crystal; system; functional; remark; smallest pseudocubic lattice constant [Å]; median of the three pseudocubic lattice parameters [Å]; length of the longest pseudocubic cell edge [Å]
P21/c monoclinic phase of ZrO2 with Y dopants at 6.25% of cation sites and charge-neutralizing O vacancies at 1.56% of sites; in-plane lattice fixed to the polar phase's (111) plane at +3% biaxial strain, most stable orientation of this phase, one Zr30Y2O63 special quasirandom structure; DFT (r2SCAN); not checked against measurements; 5.043; 5.204; 5.375
P21/c monoclinic phase of Hf0.5Zr0.5O2 with Lu dopants at 6.25% of cation sites and charge-neutralizing O vacancies at 1.56% of sites; in-plane lattice fixed to the polar phase's (001) plane at 0% biaxial strain, most stable orientation of this phase, one Hf15Zr15Lu2O63 special quasirandom structure; DFT (LDA); not checked against measurements; 5.007; 5.201; 5.237
Al-doped tetragonal (P42/nmc) Hf0.5Zr0.5O2 with Al on 12.5% of cation sites and compensating vacancies on 3.12% of O sites; relaxed lattice parameters and positions (zero stress), one Hf14Zr14Al4O62 SQS, no configurational averaging; r2SCAN+rVV10; "not checked against measurements; the tetragonal cell is distorted, and is tetragonal only on average"; 5.029; 5.059; 5.138
non-polar orthorhombic (Pbcn) HfO2 with Al on 12.5% of the cation sites and compensating vacancies on 3.12% of the O sites, with the dopants filling adjacent cation planes in turn, normal to the polar phase's c axis; Hf28Al4O62 periodic cell, no epitaxial constraint, relaxed lattice; DFT-PBEsol; not checked against measurements; 4.894; 5.120; 5.623
Al,Si-codoped t-HfO2 (P42/nmc) with 12.5% Al and 6.25% Si on the cation sublattice and 3.12% of O sites vacant for charge compensation; relaxed lattice parameters and positions (zero stress), one Hf26Al4Si2O62 SQS, no configurational averaging; DFT (LDA); "not checked against measurements; the tetragonal cell is distorted, and is tetragonal only on average"; 4.958; 4.962; 5.104
P21/c monoclinic phase of Hf0.5Zr0.5O2 with Ni dopants at 6.25% of cation sites and charge-neutralizing O vacancies at 3.12% of sites; relaxed lattice parameters and positions (zero stress), one Hf15Zr15Ni2O62 SQS, no configurational averaging; r2SCAN+rVV10; not checked against measurements; 5.117; 5.180; 5.281
tetragonal P42/nmc HfO2 with Ti substituting 12.5% of the cations; in-plane lattice fixed to the polar phase's (111) plane at 0% biaxial strain, most stable orientation of this phase, one Hf28Ti4O64 special quasirandom structure; DFT (LDA); "not checked against measurements; the tetragonal cell is distorted, and is tetragonal only on average"; 4.985; 5.013; 5.149
P21/c monoclinic phase of ZrO2 with Y dopants at 12.5% of cation sites and charge-neutralizing O vacancies at 3.12% of sites; in-plane lattice fixed to the polar phase's (001) plane at +2% biaxial strain, most stable orientation of this phase, one Zr28Y4O62 special quasirandom structure; DFT-PBEsol; not checked against measurements; 5.178; 5.191; 5.374
antipolar o-ZrO2 (Pbca) with 3.12% Ca cation substitution compensated by 1.56% vacancies on the O sublattice; in-plane lattice fixed to the polar phase's (001) plane at -2% biaxial strain, most stable orientation of this phase, one Zr31CaO63 special quasirandom structure; DFT (LDA); not checked against measurements; 4.920; 5.110; 5.225
tetragonal (P42/nmc) Hf0.5Zr0.5O2 co-doped with 12.5 at.% Al and 12.5 at.% Ta (cation basis); relaxed lattice parameters and positions (zero stress), one Hf12Zr12Al4Ta4O64 SQS, no configurational averaging; hybrid DFT (HSE06); "not checked against measurements; the tetragonal cell is distorted, and is tetragonal only on average"; 5.023; 5.058; 5.244
tetragonal (P42/nmc) Hf0.5Zr0.5O2 with Al on 6.25% of the cation sites and compensating vacancies on 1.56% of the O sites; clamped to the polar phase's (111) plane at -2% biaxial strain, in its own lowest orientation, one quasi-random Hf15Zr15Al2O63 cell; DFT (r2SCAN); "not checked against measurements; the tetragonal cell is distorted, and is tetragonal only on average"; 5.079; 5.097; 5.251
Y-doped tetragonal (P42/nmc) Hf0.5Zr0.5O2 with Y on 12.5% of cation sites and compensating vacancies on 3.12% of O sites; in-plane lattice fixed to the polar phase's (111) plane at +2% biaxial strain, most stable orientation of this phase, one Hf14Zr14Y4O62 special quasirandom structure; DFT-PBEsol; "not checked against measurements; the tetragonal cell is distorted, and is tetragonal only on average"; 5.131; 5.146; 5.190